Computed values

Compound  Space group  System  Functional  Remark  Equilibrium activation energy for diffusion by the Ni vacancy mechanism, relative to its most stable site (Ni-rich limit) [eV]  Equilibrium activation energy for diffusion by the Al vacancy mechanism, relative to its most stable site (Ni-rich limit) [eV]  Equilibrium activation energy for diffusion by the Ni vacancy mechanism, relative to its most stable site (Al-rich limit) [eV]  Equilibrium activation energy for diffusion by the Al vacancy mechanism, relative to its most stable site (Al-rich limit) [eV]
Ni2Al3  P-3m1, no. 164  solute Sn atoms, element-rich limits at μ_i = μ_i(pure element) or where a vacancy formation energy reaches zero, other compounds neglected  DFT-r2SCAN  this method missed its lab check; this route is in doubt  7.04  2.83  2.78  3.90